Computed values

We ran r2SCAN + transition-state theory on oxygen vacancy point defect in non-crystalline InGaZnO4 (N = 168 atoms, sample 7) (remark: a learned potential made the glass; not checked against measurements; corrected for the glass's own relaxation) and found that its Ea of defect diffusion in charge state +2, 100–400 °C is 1.31 eV and its base-10 logarithm of the diffusivity prefactor D0 in cm²/s in the +2 charge state, 100–400 °C is -0.7.
We ran HISS + transition-state theory with r2SCAN prefactors on V_O in amorphous In-Ga-O (In:Ga = 1:1 at. ratio) (sample average) (remark: a learned potential made the glass; not checked against measurements) and found that its Ea of defect diffusion in charge state +2, 100–400 °C is 1.60 eV.
We ran DD-PBE0 + transition-state theory with r2SCAN prefactors on missing oxygen atom in amorphous In-Ga-Zn oxide with In, Ga and Zn in the atomic ratio 3:1:1 (N = 168 atoms, sample 5) (remark: a learned potential made the glass; not checked against measurements; corrected for the glass's own relaxation) and found that its Ea of defect diffusion in charge state +2, 100–400 °C is 0.85 eV and its base-10 logarithm of the diffusivity prefactor D0 in cm²/s in the +2 charge state, 100–400 °C is -2.5.
We ran HSE06 (relaxed in HSE06) + transition-state theory with r2SCAN prefactors on hydrogen interstitial defect in amorphous In-Ga-Zn oxide of metal composition In:Ga:Zn = 1:1:2 (N = 162 atoms, sample 2) (remark: a learned potential made the glass; the activation energy is too high, to judge by measurements) and found that its Ea of defect diffusion in charge state +1, 100–400 °C is 1.02 eV and its base-10 logarithm of the diffusivity prefactor D0 in cm²/s in the +1 charge state, 100–400 °C is -2.8.
When hydrogen interstitial defect in amorphous In-Ga-Zn oxide of metal composition In:Ga:Zn = 3:2:1 (N = 174 atoms, sample 1) is calculated with HISS + transition-state theory with r2SCAN prefactors (remark: a learned potential made the glass; the activation energy is too high, to judge by measurements), the Ea of defect diffusion in charge state +1, 100–400 °C is 1.35 eV and the base-10 logarithm of the diffusivity prefactor D0 in cm²/s in the +1 charge state, 100–400 °C is -1.9.
When an O vacancy in amorphous In-Ga oxide (In:Ga = 1:2) (180-atom sample no. 2) is calculated with HISS + transition-state theory with r2SCAN prefactors (remark: a learned potential made the glass; not checked against measurements; corrected for the glass's own relaxation), the Ea of defect diffusion in charge state +2, 100–400 °C is 1.77 eV and the base-10 logarithm of the diffusivity prefactor D0 in cm²/s in the +2 charge state, 100–400 °C is -1.2.
We ran DD-PBE0 + transition-state theory with r2SCAN prefactors on an O vacancy in amorphous In-Ga oxide (In:Ga = 3:1) (180-atom sample no. 3) (remark: a learned potential made the glass; not checked against measurements) and found that its Ea of defect diffusion in charge state +2, 100–400 °C is 1.27 eV and its base-10 logarithm of the diffusivity prefactor D0 in cm²/s in the +2 charge state, 100–400 °C is -1.3.
When missing oxygen atom in amorphous In-Ga-Zn oxide with In, Ga and Zn in the atomic ratio 3:1:2 (N = 168 atoms, sample 7) is calculated with HSE06 (relaxed in HSE06) + transition-state theory with r2SCAN prefactors (remark: a learned potential made the glass; not checked against measurements), the Ea of defect diffusion in charge state +2, 100–400 °C is 1.64 eV and the base-10 logarithm of the diffusivity prefactor D0 in cm²/s in the +2 charge state, 100–400 °C is -1.4.
We ran HISS + transition-state theory with r2SCAN prefactors on an O vacancy in amorphous In-Ga-Zn oxide (In:Ga:Zn = 2:1:1) (171-atom sample no. 7) (remark: a learned potential made the glass; not checked against measurements; the highest saddle's energy is only estimated; corrected for the glass's own relaxation) and found that its Ea of defect diffusion in charge state +2, 100–400 °C is 1.34 eV and its base-10 logarithm of the diffusivity prefactor D0 in cm²/s in the +2 charge state, 100–400 °C is -1.6.
When hydrogen interstitial defect in amorphous In-Ga-Zn oxide of metal composition In:Ga:Zn = 1:3:2 (N = 168 atoms, sample 7) is calculated with HSE06 + transition-state theory with r2SCAN prefactors (remark: a learned potential made the glass; the activation energy is too high, to judge by measurements), the Ea of defect diffusion in charge state +1, 100–400 °C is 1.07 eV and the base-10 logarithm of the diffusivity prefactor D0 in cm²/s in the +1 charge state, 100–400 °C is -1.8.
When missing oxygen atom in amorphous In-Ga-Zn oxide with In, Ga and Zn in the atomic ratio 4:1:1 (N = 174 atoms, sample 6) is calculated with HSE06 + transition-state theory with r2SCAN prefactors (remark: a learned potential made the glass; not checked against measurements), the Ea of defect diffusion in charge state +2, 100–400 °C is 0.95 eV and the base-10 logarithm of the diffusivity prefactor D0 in cm²/s in the +2 charge state, 100–400 °C is -1.4.
When missing oxygen atom in amorphous In-Ga-Zn oxide with In, Ga and Zn in the atomic ratio 5:1:6 (N = 162 atoms, sample 2) is calculated with HISS + transition-state theory with r2SCAN prefactors (remark: a learned potential made the glass; not checked against measurements; corrected for the glass's own relaxation), the Ea of defect diffusion in charge state +2, 100–400 °C is 1.66 eV and the base-10 logarithm of the diffusivity prefactor D0 in cm²/s in the +2 charge state, 100–400 °C is -0.2.
We ran r2SCAN + transition-state theory on interstitial H in amorphous In-Ga-Zn oxide (In:Ga:Zn = 1:4:1) (174-atom sample no. 4) (remark: a learned potential made the glass; the activation energy is too high, to judge by measurements) and found that its Ea of defect diffusion in charge state +1, 100–400 °C is 1.52 eV and its base-10 logarithm of the diffusivity prefactor D0 in cm²/s in the +1 charge state, 100–400 °C is -1.4.
We ran HISS + transition-state theory with r2SCAN prefactors on an O vacancy in amorphous In-Zn oxide (In:Zn = 2:1) (168-atom sample no. 4) (remark: a learned potential made the glass; not checked against measurements) and found that its Ea of defect diffusion in charge state +2, 100–400 °C is 1.44 eV and its base-10 logarithm of the diffusivity prefactor D0 in cm²/s in the +2 charge state, 100–400 °C is -0.1.
We ran DD-PBE0 + transition-state theory with r2SCAN prefactors on an O vacancy in amorphous In-Ga-Zn oxide (In:Ga:Zn = 5:1:3) (168-atom sample no. 5) (remark: a learned potential made the glass; not checked against measurements) and found that its Ea of defect diffusion in charge state +2, 100–400 °C is 1.41 eV and its base-10 logarithm of the diffusivity prefactor D0 in cm²/s in the +2 charge state, 100–400 °C is -1.1.
When V_O in amorphous In-Zn-O (In:Zn = 1:5 at. ratio) (N = 150 atoms, sample 2) is calculated with DD-PBE0 + transition-state theory with r2SCAN prefactors (remark: a learned potential made the glass; not checked against measurements; a lower path may be missing), the Ea of defect diffusion in charge state +2, 100–400 °C is 1.78 eV and the base-10 logarithm of the diffusivity prefactor D0 in cm²/s in the +2 charge state, 100–400 °C is -0.3.